We ran r²SCAN+rVV10//rev-vdW-DF2 on Ru(PF3)4 adsorbed on Ru/Si-terminated CsCl-type RuSi(110) (remark: the same calculation in rev-vdW-DF2 missed its lab check) and found that its ΔE_form (ref. Ru(s), HF(g), PH₃(g), H₂(g)) is -10.22 eV.
We ran r²SCAN on monoclinic (P21/c) Hf0.5Zr0.5O2 (stress-free, one quasi-random Hf16Zr16O64 cell) and found that its minimum pseudocubic lattice parameter is 5.133 Å, its intermediate pseudocubic lattice constant is 5.203 Å and its longest pseudocubic axis is 5.312 Å.
We ran DD-r²SCAN on a nitrogen dopant on an oxygen site (NO) in cubic Cu₂O (red copper oxide) (space group Pn3̄m) (in its lowest form at each charge) (remark: not checked against measurements) and found that its relaxation volume of the defect with charge -1, electron chemical potential at the VBM is -2.1 Å³, its relaxation volume of the defect with charge -1, electron chemical potential at the CBM is -5.4 Å³, its slope of defect formation energy vs. (001) biaxial tensile strain, charge state -1, Fermi level at VBM is 4 meV/% and its strain derivative of the defect formation energy under uniaxial tension along [110], charge state -1, Fermi level at the VBM is 1 meV/%.
When hexagonal Hf₂PbC (hafnium lead carbide) (space group P6₃/mmc) is calculated with r²SCAN with spin–orbit coupling + Boltzmann transport (remark: the same calculation in r2SCAN missed its lab check), the phonon-limited electrical resistivity along a at 295 K is 14.0 uOhm cm, the c-axis phonon-limited resistivity at 295 K is 100 uOhm cm and the directionally averaged electron-phonon resistivity at 295 K is 19.6 uOhm cm.
When an F atom (bonded to Al of the surface; 2.2 Å above the adsorbate-free surface's top heavy atom) of reacted WF6 (split into F4W (on Al and O) and 2 × F (on Al)) on bare (0001) surface of α-Al₂O₃ (coverage 0.73 per nm²) is calculated with r²SCAN ΔSCF on r²SCAN+rVV10 geometries (remark: its lab check passed, but had no case like this; other products may be lower), the binding energy E_b of the fluorine 1s level with respect to the vacuum level of the surface without adsorbates (calibrated to one measured line) is 688.97 eV.
When a Ga atom (with a share of the trapped electrons; neighbours O at 1.86, 1.88 and 1.94 Å; nearest metal In at 2.66 Å; 1.47 Å from the defect) at an O vacancy (charge 0; the missing O was bonded to 3 In and 1 Ga; nearest metals Ga at 1.5 Å, In at 1.8 Å, In at 2.4 Å, In at 3.3 Å and Ga at 3.3 Å) in non-crystalline In-Ga oxide of metal composition In:Ga = 3:1 is calculated with HSE06 on r²SCAN geometries (remark: such values missed their lab check; a learned potential made the glass), the C_Q(⁷¹Ga) is -17.8 MHz and the EFG asymmetry parameter η is 0.83.
We ran r²SCAN on r²SCAN+rVV10 geometries on a C atom (in C2H8N, which has no bond to the surface; bonded to 3 H and N; one of 2 alike) of reacted HNMe2 (turned into C2H8N (with H from the slab, with no bond to the surface)) on amorphous SiO₂ surface at a coverage of 4.1 OH per nm² (coverage 0.69 per nm²) (remark: one small patch, and a learned potential made the glass; the surface is metastable, as it has a lower form; other products may be lower) and found that its Bader effective charge of carbon in the ground state is 0.28 e, its final-state partial charge on C from Bader analysis, including the charge of the core hole is -0.81 e, its adsorbate Bader electron gain in the core-hole state (overstates charge transfer) is 0.08 and its difference between the highest and lowest initial-state C 1s shifts of like atoms is 0.14 eV.
We ran harmonic transition-state theory on RPBE//rev-vdW-DF2 on *CH₃C(O)CHCHCHCH + *O → *CH₃C(O)CHCHCHC + *OH on Ru(0001) (remark: close to its periodic image, so may depend on the cell's size) and found that its 200 °C forward rate constant per site at unit coverages, log10(k/s⁻¹) is -0.4, its 300 °C forward rate constant per site at unit coverages, log10(k/s⁻¹) is 2.0, its 400 °C forward rate constant per site at unit coverages, log10(k/s⁻¹) is 3.7 and its log10 of the reverse reaction rate per site in s⁻¹ at unit coverages and 300 °C is 5.3.
When an interstitial O₂ molecule in a-GaZnO with Ga:Zn = 1:1 (at a site beside a void where it rests at charge 0 as a triplet O2 molecule, with O bonded to no metal, and O bonded to no metal, Fermi level at the conduction band minimum, against O2 gas) is calculated with HSE06 (relaxed in HSE06) (remark: a learned potential made the glass; not checked against measurements, and a related check on crystals missed; without dispersion; one site in one model), the defect formation energy E^f[X^q] for q = 0 is 1.15 eV, the defect formation energy E^f[X^q] for q = -1 is 0.28 eV and the defect formation energy E^f[X^q] for q = -2 is -0.43 eV.
When monoclinic (P21/c) Hf0.5Zr0.5O2 with Gd on 18.8% of the cation sites and compensating vacancies on 4.69% of the O sites (stress-free, one quasi-random Hf13Zr13Gd6O61 cell) is calculated with r²SCAN+rVV10 (remark: not checked against measurements), the mean electronic dielectric constant is 4.55.
We ran CCSD(T)//ωB97X-D3(BJ) on the gas-phase dissociative ionization e⁻ + ZrF(NH2) → Zr(NH2)⁺ + F + 2 e⁻ (remark: not checked against measurements; a ground state's spin is unsure) and found that its thermodynamic threshold energy at 0 K is 12.77 eV.
When an O atom (bonded to 2 In and 1 Ga; 2.97 Å from the defect) at interstitial H (charge -1; as a hydroxyl; nearest metals Zn at 2.6 Å, In at 2.8 Å, Ga at 2.9 Å, Ga at 2.9 Å and In at 3.1 Å) in amorphous InGaZnO4 of low density (5.53 g/cm³) is calculated with LAK on r²SCAN geometries (remark: such values missed their lab check; a learned potential made the glass; it may ionize in a larger cell; metals trap two of the electrons, and in HSE06 such forms are almost never as stable as charge +1), the ¹⁷O C_Q is 4.46 MHz.
When the etch step (*O)(*Si)(*SiH)SiF + HF(g) + H2O(g) → (*Si)(*SiH)SiF2···*OH + H2O(g) (HF adding across the Si-O back bond, with H2O as the proton's relay; O inserted in one of its back bonds) on silicon (100) surface in the 2×1 reconstruction with one hydrogen atom at each end of every dimer (1.18 nm² cell) is calculated with transition-state theory on RPBE//r²SCAN+rVV10 (remark: r2SCAN+rVV10 missed its lab check on barriers; the products lie above the transition state), the log10 of the elementary-step rate constant in s⁻¹ from the adsorbed state at T = 25 °C is -2.8.
We ran r²SCAN+rVV10 on a vacuum-separated HfO₂ (001) slab containing 6 cation planes and constructed from the non-centrosymmetric orthorhombic structure (space group Pca2_1) (polar axis c, with 1 × (O replaced by 2 F) on each face per 26 Å² cell, faces named by its polarization as cut) (remark: not checked against measurements; the film left that phase as it relaxed, and what it became depends on the search) and found that its d_1,2 (cation layers numbered from the P+ surface) is 2.593 Å, its d_2,3 (cation layers numbered from the P+ surface) is 2.622 Å, its d_3,4 (cation layers numbered from the P+ surface) is 2.612 Å, its d_4,5 (cation layers numbered from the P+ surface) is 2.609 Å and its d_5,6 (cation layers numbered from the P+ surface) is 2.626 Å.
When the 6-cation-layer brookite TiO₂(001) slab in vacuum (indexed on a 9.2 × 5.4 × 5.1 Å cell, with 2 × (O replaced by 2 F) on each face per 50 Å² cell) is calculated with one-shot HSE06 on r²SCAN+rVV10 orbitals and geometries (remark: not checked against measurements; one-shot gaps come out too wide in this compound; the k-mesh can miss a band edge), the electron affinity (E_vac − bulk E_C), higher-E_vac face is 4.69 eV and the bulk-referenced electron affinity (lower-vacuum-level side) is 4.43 eV.
We ran harmonic transition-state theory on RPBE//rev-vdW-DF2 on the reaction cyclo[CH(SiCl)CHCHCHCH]* → (Cp)* + SiCl* on Si-terminated TiSi(210) (axes b < c < a) (remark: the saddle has no imaginary mode on a rigid slab) and found that its log10(k_f/s⁻¹) at 200 °C is 5.5, its log10(k_f/s⁻¹) at 300 °C is 6.6, its log10(k_f/s⁻¹) at 400 °C is 7.4 and its log10 of the reverse reaction rate per site in s⁻¹ at unit coverages and 300 °C is 5.6.
When an O vacancy with added H near the interface of amorphous HfO2 on amorphous InGaZn4O7 (0.2 Å into the amorphous HfO2 from interface 1) is calculated with r²SCAN (remark: one site in one model; shallow levels aren't counted; the passivant doesn't stay bonded at the defect; includes a wider rearrangement of the stack), the charge state stable throughout the band gap of amorphous InGaZn₄O₇ is 3 e.
When thermal ALD of Al₃Ti on Al-terminated Al₃Ti(110) using TiF₄ followed by Al(N(CH₃)₂)3 and then H₂ (doses: 10 Pa for 2 s then 100 Pa for 10 s then 100 Pa for 10 s, with 5 s purges) is calculated with a mean-field microkinetic model on rev-vdW-DF2 (worse than guessing on published processes) (remark: this model missed its lab check; saturation is unsure, as dense layers rebuild the surface; no growth of Al3Ti, with solid TiC favoured; that may be false, as this functional puts deposition too far uphill; not yet steady), the net GPC (Al, 100 °C) is -0.0056 atoms/nm² and the net GPC (Ti, 100 °C) is 0.00 atoms/nm².
We ran PBEsol (partly with r²SCAN force constants) + T-matrix and Boltzmann transport on a selenium dopant on an oxygen site (SeO) in monoclinic gallium sesquioxide (threefold (two octahedral Ga neighbors) O site, neutral, 1e20 defects/cm³, averaged over directions) (remark: the same calculation in r2SCAN missed its lab check) and found that its lattice thermal conductivity κ_L at 200 K is 23.1 W/(m K), its lattice thermal conductivity κ_L at 400 K is 11.0 W/(m K) and its lattice thermal conductivity κ_L at 600 K is 7.36 W/(m K).
When the reaction ZrBr2* + F* + SiBr4(g) → ZrBr3* + SiFBr3(g) at a top Zr atom (originally bonded to already come out onto the surface, 6.4 Å from its site, and has 6 F) on fluorinated monoclinic ZrO2(-111), with 18.0 F per nm² (in a rebuilt form of the surface, 1.33 nm² cell) is calculated with RPBE//r²SCAN+rVV10 (remark: not checked against measurements; a state may be metastable; the surface has many rebuilt forms, and lower ones may exist; the surface is metastable, as it has a lower form), the reaction energy of the ligand uptake step is -0.11 eV.
When the gas-phase reaction InMe2(NiPr2) → InHMe2 + iPrN=CMe2 is calculated with r²SCAN-D4//PBE0-D3(BJ) (remark: not checked against measurements), the single-step barrier height in enthalpy at 298 K is 102.4 kJ/mol.
We ran RPBE on r²SCAN geometries on the recoil ejection of GeH from the surface of Si0.5Ge0.5(100)-(2×1), with one H on each dimer atom (kick 25° from the outward normal at a random open azimuth to the group GeH as a whole, which has 2 Ge-Ge and 1 Ge-Si bonds to the surface and whose Ge lies 1.45 Å below the highest atom, 1.22 nm² cell at 0 K) (remark: not checked against measurements) and found that its single-point removal energy of neutral GeH with no geometry optimization is 5.15 eV.
We ran ωB97X-D3(BJ) on gaseous HfF2(OH)2⁻ (doublet, anion of: difluorodihydroxohafnium) (remark: the ion is at best metastable) and found that its shortest center-to-ligand Hf-F distance is 1.978 Å, its center-to-ligand d_max(Hf–F) is 2.013 Å, its hafnium–oxygen distance (centre to ligand) is 2.019 Å, its θ(F–Hf–F) is 173 deg, its narrowest F–Hf–O angle is 89 deg and its maximum F-Hf-O angle is 94 deg.
When an O atom (bonded to 1 In, 1 Ga and 1 Zn; 3.55 Å from the defect) at an O vacancy (charge 0; the missing O was bonded to 2 In and 1 Ga; nearest metals Ga at 1.4 Å, In at 1.8 Å, In at 2.3 Å, Zn at 2.7 Å and Zn at 3.4 Å) in amorphous In-Ga-Zn oxide (In:Ga:Zn = 4:2:3) is calculated with HSE06 on r²SCAN geometries (remark: such values missed their lab check; a learned potential made the glass), the ¹⁷O C_Q is 6.10 MHz.
We ran harmonic transition-state theory on rev-vdW-DF2 on the reaction SiN(C(CH3)(NCH3))(CH3)* → Me-amd* + Si* on Si-terminated IrSi(011) (axes b < a < c) (Me-amd: N,N'-dimethylacetamidinate) (remark: this method missed its lab check on barriers) and found that its log10(k_f/s⁻¹) at 200 °C is 3.2, its log10(k_f/s⁻¹) at 300 °C is 4.9, its log10(k_f/s⁻¹) at 400 °C is 6.2 and its log10 of the reverse reaction rate per site in s⁻¹ at unit coverages and 300 °C is 7.6.
We ran HSE06 + a hydrogenic model with r²SCAN's band mass on a carbon dopant on an antimony site (CSb) in zinc blende indium monoantimonide (remark: an unsure finite-size correction; spin-orbit coupling matters here, and is left out; this method missed its lab check) and found that its E(-/0) - E_VBM is 0.02 eV and its E_CBM - E(-/0) is 0.34 eV.
We ran B2GP-PLYP-D3(BJ)//ωB97X-D3(BJ) on the gas-phase dissociation SnH(NMe2) → Sn(NMe2) + H (remark: not checked against measurements) and found that its energy required to break the bond at T = 0 K is 2.63 eV.
We ran r²SCAN on a C dangling bond (backed by three Si) with B in place of the C near the interface of SiO2 on the polar faces of 4H-SiC (0.9 Å into the 4H-SiC from interface 2, the C face, (000-1), of 4H-SiC against SiO2) (remark: one site in one model; shallow levels aren't counted) and found that its favoured charge state with the Fermi energy at the 4H-SiC VBM is 1 e and its q at E_F = E_CBM (4H-SiC) is -1 e.
When polar orthorhombic (space group No. 29) Hf₀.₅Zr₀.₅O₂ with Si on 6.25% of cation sites and uncompensated V_O on 3.12% of the O sublattice (stress-free, one quasi-random Hf15Zr15Si2O62 cell, uniform polarization reversal with oxygen crossing the cation planes, through Pbcm) is calculated with r²SCAN (remark: not checked against measurements; the polar phase is strongly distorted), the activation barrier for ferroelectric switching is 199.3 meV per formula unit, the energy difference between the reversed and initial states at fixed dopant positions is 26.4 meV per formula unit and the spontaneous polarization P_s (half the switched charge along c) is 80.1 μC/cm2.
When ZrNiSi (space group Pnma) (r2SCAN structure, axes b < a < c) is calculated with LAK, the areal ballistic conductance for transport normal to the (111) plane is 0.0814 ×10¹⁵ S/m².
When atomic Si adsorbed on Al-terminated θ-CuAl2(001) is calculated with rev-vdW-DF2 (remark: this method missed its lab check), the formation energy referenced to gas-phase SiH₄ and H₂ is -0.45 eV.
When cleavage through a sheet of Be on Co sites in the (0001) plane of Co (space group P63/mmc) (4.78 Be per nm² or 1 per 4 primitive cells of the plane, neutral cell, cut between atomic planes 1.98 Å apart) is calculated with r²SCAN on rescaled PBEsol geometries (remark: not checked against measurements), the energy per unit cross-sectional area to cleave into two relaxed surfaces is 4.31 J m⁻².